We ran LDA on tremolite (Ca2Mg5Si8O22(OH)2) and found that its static dielectric constant is 6.9. Experimentally, it has a static permittivity of 7.6 (tremolite). We ran vdW-DF2 on SrMn2As2 (space group P-3m1, No. 164) and found that its formation enthalpy is -0.62 eV per atom.